INT2 for Ge–O cleavage by HCl in the GeO2 cluster model Ge(OGeH3)2(OH)-OGeH3 in aqueous solution (3 further explicit waters, etchant at 1 mol/L, its parts already together, associative path; at this point: adduct) was studied in B3LYP-D4/C-PCM, where its Ge–O distance to the leaving group equals 1.985 Å, its d(Ge–Cl) of the new bond equals 2.358 Å and its angle between the newly formed bond and the leaving-group bond equals 177 °.
Within r2SCAN-D4/SMD//B3LYP-D4 with no outer waters, the aqueous conversion of [Zn(C6H12NO4)(H2O)2]⁺ (distorted octahedral, singlet, ligand bound by 2 alcohol OH, 1 amine N and 1 carboxyl O, protonated at coordinated alcohol O ×2) to [Zn(C6H12NO4)(H2O)]⁺ (trigonal bipyramidal, singlet, ligand bound by 2 alcohol OH, 1 amine N and 1 carboxyl O, protonated at coordinated alcohol O ×2) (balanced by liquid water; ligand, in any protonation state: bicinate) (remark: not checked against measurements) is found to have a ΔG⦵ at 25 °C of 15.4 kJ mol⁻¹.
Within r2SCAN ΔSCF, interstitial O next to interstitial O in hexagonal La2O3 (P-3m1) (charge -2, on the O site with 6 La at 2.73 Å, atom: O with 1 O at 1.46 Å and 4 La at 2.46 to 3.19 Å, part of the defect) (remark: such values missed their lab check) is found to have an O 1s core-level binding energy shift relative to the average over O sites in the perfect crystal of 2.53 eV, an initial-state term of ΔE_B(O 1s) (reference: mean over O sites in the perfect lattice) of 2.12 eV and a final-state relaxation contribution to the O 1s BE shift from the perfect-lattice O site average of 0.41 eV.
The reaction Zr(SCH3)* + 3 F* → Zr vacancy + ZrF3(SCH3)(g) at a top Zr atom (originally bonded to 6 F; already out on the surface, 6.4 Å from its lattice site) on fluorinated monoclinic ZrO2(-111), with 18.0 F per nm² (in a rebuilt form of the surface, 1.33 nm² cell) was studied in r2SCAN+rVV10 (remark: not checked against measurements; the surface has many rebuilt forms, and lower ones may exist; the surface is metastable, as it has a lower form), where its desorption energy (E_des) of the etch product equals 2.72 eV.
An O atom (bonded to 3 In and 1 Ga; 3.78 Å from the defect) at an O vacancy (charge +2; the missing O was bonded to 2 In and 1 Ga; nearest metals Ga at 2.0 Å, In at 2.3 Å, In at 2.5 Å, Ga at 2.7 Å and In at 3.0 Å) in a-In-Ga-O (cation ratio In:Ga = 2:1) was studied in r²SCAN (remark: such values missed their lab check; a learned potential made the glass), where its ¹⁷O C_Q equals -2.65 MHz and its η (EFG) equals 0.35.
Within r2SCAN+rVV10, the reaction O-H* + O-SiH(NMe2)2* → (O)2SiH(NMe2)* + HNMe2 (later ligand exchange; following O-H* + SiH(NMe2)3 → O-SiH(NMe2)2* + HNMe2; the grafted Si is bonded to one O of the surface) on hydroxylated m-HfO2(001) with 7.6 bridging OH per nm² (lateral cell size 1.06 nm²) (remark: not checked against measurements; the by-product is still bonded) is found to have a reaction energy with the products still adsorbed of 0.24 eV and an E_des of the gas-phase product of 0.80 eV.
The (La_Zr + N_O) complex in ZrSiO4 (I41/amd, No. 141) (charge +1, spin 1/2, about C1 symmetry, nucleus: Zr with 8 O at 2.08 to 2.33 Å, 4.25 Å from the atom with the most spin) was studied in DD-PBE0 on HSE06 geometries (remark: a lower, rearranged state exists; the isotropic part lacks core polarization), where its axial hyperfine parameter b of ⁹¹Zr (defined by A∥ = a + 2b) equals -2.36 MHz.
Within PBEsol, the band of the bend of OH bonded to Si (mixed with the motion of the slab's own bonds; the higher in wavenumber of 2 such; one mode per cell) at the reacting site before the step O-H* + Si2Cl6 → O-Si(SiCl3)Cl2* + HCl (SiCl3 = trichlorosilyl) on amorphous SiO2 with 4.1 OH per nm² (1.5 nm² cell) (remark: such values missed their lab check in r2SCAN+rVV10; one small patch, and a learned potential made the glass; less sure, as it couples to atoms that were held) is found to have a harmonic vibrational wavenumber ν̃ of 852 cm⁻¹.
Ir on Ga's site in Ga7AlAs8 (F-43m) (an ordered alloy, on the 4a site with 4 As neighbours at a mean 2.46 Å) was studied in HSE06, where its d_NN(Ir–As) at q = +2 equals 2.36 Å, its off-center displacement of Ir (charge state +2) equals 0.06 Å, its d_NN(Ir–As) at q = +1 equals 2.37 Å, its off-center displacement of Ir (charge state +1) equals 0.02 Å, its d_NN(Ir–As) at q = 0 equals 2.37 Å and its off-center displacement of Ir (charge state 0) equals 0.17 Å.
Within HSE06, the (P_Si + H_i) complex in zircon-type HfSiO4 (charge -1, spin 1/2, about C1 symmetry, nucleus: Si with 4 O at 1.63 to 1.64 Å, 3.32 Å from the atom with the most spin) (remark: this charge is never the stable one; the isotropic part lacks core polarization) is found to have a ²⁹Si Fermi contact term of 2.33 MHz and a ²⁹Si dipolar hyperfine coupling T (A∥ = a_iso + 2T) of -1.14 MHz.
Within r2SCAN+rVV10//rev-vdW-DF2, CH2CH2I on acac-precovered Rh(111) (1.9 acac/nm²) (1.57 nm² cell, acac: acetylacetonate) (remark: the same calculation in rev-vdW-DF2 missed its lab check on clean surfaces; an adsorbed state may be short-lived; the slab's lower magnetic state isn't used) is found to have a formation energy relative to CH4(g), HI(g) and H2(g) of 0.71 eV.
the aqueous [VOF2(H2O)3]/[VF2(OH)(H2O)3] couple, [VOF2(H2O)3] + H⁺ + e⁻ ⇌ [VF2(OH)(H2O)3] was studied in PBE0-D3(BJ)/SMD//B3LYP-D4 with no outer waters (remark: the same calculation in ωB97M-V/SMD missed its lab check; the method's mean absolute error on like measurements is 0.38 V), where its E° vs SHE equals 0.43 V.
Within binary-encounter-Bethe (BEB) theory on Hartree-Fock orbitals with an ωB97M-V threshold, gaseous GeH3(SH) (name: (sulfanyl)germane) (remark: this method missed its lab check) is found to have a peak electron-impact TICS of 8.65 Å².
Within r²SCAN, an O atom (bonded to 1 In and 3 Zn; 2.98 Å from the defect) at an O vacancy holding one H (charge -1; as H on metal; the missing O was bonded to 1 In and 3 Zn; nearest metals Zn at 1.9 Å, Zn at 2.0 Å, Zn at 2.1 Å, In at 2.6 Å and Zn at 3.1 Å) in a-In-Zn-O (cation ratio In:Zn = 1:5) (remark: not checked against measurements; a learned potential made the glass; metals trap two of the electrons, and in HSE06 such forms are almost never as stable as charge +1; without the cell's charged background, about 0.2 eV higher per unit of positive charge; with the core hole its sign may differ) is found to have an initial-state O 1s binding energy relative to the average for oxygen in the defect-free film of -0.13 eV and an initial-state O 1s core-level shift (CLS) from the same atom's binding energy in the pristine structure of -0.02 eV.
A surface Ti atom (bonded to 5 O, and to O of the adsorbate; 0.7 Å below the adsorbate-free surface's top heavy atom) beside intact adsorbed EtOH on bare TiO2 anatase (101) surface (adsorbed at a surface density of 0.86 × 10¹⁴ per cm²) was studied in r2SCAN+rVV10, where its smallest bond length d(Ti–O) equals 1.82 Å, its longest Ti-O bond distance equals 2.07 Å and its Ti–O bond length to the adsorbate equals 2.21 Å.
TiO2 (α-PbO2 prototype, 12 f.u.) with 4 Zn-for-Ti and 8 Sb-for-Ti substitutions (energetically most favorable arrangement found, stress-free cell (P-1)) was studied in HSE06 on r2SCAN+rVV10 geometries (remark: not checked against measurements; the α-PbO2-type cell's phonons weren't tested), where its calculated band gap equals 2.38 eV.
An O atom (bonded to 3 In at 2.01 to 2.29 Å) in amorphous In-Ga-Zn oxide (In:Ga:Zn = 4:1:1) (defect-free, quenched sample 7) was studied in HSE06 on r2SCAN geometries (remark: such values missed their lab check; a learned potential made the glass), where its ¹⁷O C_Q equals 5.65 MHz.
the reaction Zr(CH3C(CH2)CH3)Cp2Cl* → ZrCp2Cl* + CH3C(CH2)CH3* on Al-terminated D023-ZrAl3(110) was studied in rev-vdW-DF2 (remark: this method puts whole depositions too far uphill), where its surface reaction energy ΔE, each adsorbate in its own cell equals -0.67 eV.
Within optB88-vdW//rev-vdW-DF2, the reaction Mo(PhMe)2(g) + chd(g) → Mo(s) + cyclo[CH2CH2CH2CH2CHCH](g) + 7/3 C6H6(g) (chd: 1,3-cyclohexadiene) (remark: this method missed its lab check, putting depositions too far uphill) is found to have a reaction energy (electronic) of -1.69 eV, a ΔG_rxn (200 °C, each gas at 1 bar) of -2.54 eV, a ΔG_rxn (300 °C, each gas at 1 bar) of -2.72 eV and a ΔG_rxn (400 °C, each gas at 1 bar) of -2.89 eV.
Within TASK, a Si vacancy with added 4 H near the interface of SiO2 on the polar faces of 4H-SiC (d = 0.7 Å into 4H-SiC, interface 1: SiO2/Si-face 4H-SiC(0001)) (remark: one site in one model; one charge is only metastable; its depth differs with its charge; the same calculation in HSE06 missed its lab check) is found to have a +1/0 CTL referenced to the 4H-SiC VBM of -4.04 eV.
A Ga atom (bonded to 4 O; 2.44 Å from the defect) at an O vacancy with one H 3.0 Å away (charge -1; as H on metal; the missing O was bonded to 2 Ga and 2 Zn; the metals nearest to the vacant site are Ga at 1.1 Å, Ga at 1.7 Å, Zn at 2.5 Å, Ga at 3.2 Å and Zn at 3.4 Å) in amorphous Ga-Zn oxide (Ga:Zn = 2:1) was studied in r²SCAN (remark: such values missed their lab check; a learned potential made the glass; metals trap two of the electrons; includes a lasting rearrangement of the glass), where its nuclear quadrupole coupling constant C_Q of ⁷¹Ga equals 21.2 MHz and its η (EFG) equals 0.61.
Within r²SCAN, polar orthorhombic (Pca21) ZrO2 with V on 6.25% of the cation sites and N on 3.12% of the anion sites (stress-free, one quasi-random Zr30V2O62N2 cell, uniform polarization reversal with the polar and spacer layers swapping roles) (remark: not checked against measurements) is found to have a switching barrier E_b of 24.5 meV per formula unit, a ΔE between final and initial polarization states, E_final − E_initial, with dopants kept on their original sites of 15.1 meV per formula unit and a ferroelectric polarization P_s along c, half of the total reversal 2P_s of 40.9 μC/cm2.
Within PBEsol on HSE06 geometries, the (As_Ge + As_Ge) complex in argutite (GeO2) (charge +1, spin 1/2, about C2v symmetry, nucleus: As with 6 O at 1.88 to 2.01 Å, part of the defect and with the most spin) (remark: this charge is never the stable one) is found to have a ⁷⁵As nuclear quadrupole coupling constant of -25.8 MHz and an atomic spin population (Voronoi partitioning) of 0.232 electrons.
Cu interstitial at the Te-core 30° Shockley partial dislocation in CdTe (F-43m, No. 216) (Burgers vector 1/6⟨112⟩, line direction ⟨110⟩, glide plane (111), lowest-energy core found, one defect per 18.5 Å of line) was studied in r²SCAN, where its nearest-neighbour distance of Cu in the bulk, charge state +1 equals 2.64 Å and its Löwdin atomic charge on Cu in the bulk (q = +1) equals 0.50 e.
t-phase HfO2 (space group P42/nmc) with 3.12 cation% Sr and 3.12 cation% W (no applied stress, one SQS realization with cell contents Hf30SrWO64) was studied in LDA (remark: the same calculation in r2SCAN+rVV10 missed its lab check; the tetragonal cell is distorted, and is tetragonal only on average; linear only in small fields), where its average low-frequency dielectric constant at constant strain equals 31.9, its smallest principal component of the clamped static dielectric tensor equals 23.9, its intermediate principal static dielectric constant (strain-clamped) equals 31.7 and its highest principal static relative permittivity at constant strain equals 40.2.
Within transition-state theory on r2SCAN+rVV10, the isolated Rh adatom on Os(0001) at an A step (square microfacet) (remark: this method missed its lab check on barriers) is found to have a hopping rate per path along the step edge, at its foot, at 25 °C of 1.5e-07 s⁻¹, a hopping rate per path along the step edge, at its foot, at 100 °C of 0.0013 s⁻¹, a hopping rate per path along the step edge, at its foot, at 250 °C of 41 s⁻¹ and a hopping rate per path along the step edge, at its foot, at 400 °C of 13000 s⁻¹.
gaseous SiCl2(NMe3) (name: dichloro(trimethylamine)silicon) was studied in G0W0@ωB97X-D3(BJ)//ωB97X-D3(BJ), where its binding energy of the occupied level numbered 7 from the HOMO, degenerate sets counted once equals 12.8 eV, its binding energy of the occupied level numbered 8 from the HOMO, degenerate sets counted once equals 14.1 eV, its binding energy of the occupied level numbered 9 from the HOMO, degenerate sets counted once equals 14.4 eV, its binding energy of the occupied level numbered 10 from the HOMO, degenerate sets counted once equals 15.3 eV, its binding energy of the occupied level numbered 11 from the HOMO, degenerate sets counted once equals 15.5 eV and its binding energy of the occupied level numbered 12 from the HOMO, degenerate sets counted once equals 17.2 eV.
CCH2CH2CCCHCHC* → CCH2CH2C* + CCHCHC* on Ir(111) precovered with 3.9 N atoms/nm² (lateral cell area: 1.03 nm²) was studied in RPBE//rev-vdW-DF2, where its E_TS − E_IS, with the adsorbed reactant as initial state equals 1.67 eV, its reverse activation barrier from the separately adsorbed products equals 1.55 eV and its change in transition-state energy from the clean surface, with both energies relative to the gas equals 1.45 eV.
Within r²SCAN, the polar Pca2₁ phase of HfO2 with 6.25 cat.% Mg and compensating vacancies on 3.12% of O sites (uniform switching with polar-spacer interchange, (001) film, ε_biax = -2%, one quasirandom Hf30Mg2O62 cell) (remark: not checked against measurements) is found to have a switching barrier E_b of 70.0 meV per formula unit, a ΔE between final and initial polarization states, E_final − E_initial, with dopants kept on their original sites of 49.1 meV per formula unit and a ferroelectric polarization P_s along c, half of the total reversal 2P_s of 49.1 μC/cm2.
the reaction Hf(cyclo[CCHCHCHCH])CpCl* → Hf(cyclo[CCHCHCHCH])(Cp)* + Cl* on Hf/N-terminated HfN(100) was studied in rev-vdW-DF2 (remark: this method puts whole depositions too far uphill), where its surface reaction energy ΔE, each adsorbate in its own cell equals 0.40 eV.
a single Mg impurity on a subsurface Ni site 3.4 Å deep in ferromagnetic Ni(100) was studied in r2SCAN+rVV10 on rescaled rev-vdW-DF2 geometries (remark: the same calculation in rev-vdW-DF2 missed its lab check on pure metals), where its substitution energy of Mg for Ni relative to solid Mg and ferromagnetic bulk Ni equals 0.07 eV and its E_segr from a like site at 5.2 Å depth to this site (negative if exothermic) equals 0.01 eV.
Ru(acac)2 adsorbed on Al-terminated RuAl(100) precovered with 7.4 Al per nm² (1.61 nm² cell, acac: acetylacetonate) was studied in rev-vdW-DF2, where its net Bader charge of the adsorbate equals -6.39 e, its ΔWF on adsorption equals -0.40 eV and its highest harmonic vibrational frequency of the adsorbate equals 3058 cm⁻¹.